SrLaScO4 (No. 36)
functional: DFT-PBE
crystal density: 5.29 g/cm^3
ΔE vs. competing phases: 29 meV/atom
cohesive energy: 6.47 eV/atom

Mg2MnWO6 (P-1)
functional: r2SCAN+U
crystal density: 5.65 g/cm^3
ΔE vs. competing phases: 36 meV/atom